hybrid DFT (HSE06) gives the (11-20) surface of SrCuAs (P-6m2) (10.4 Å film) a calculated VBM–CBM gap of 0.6 eV.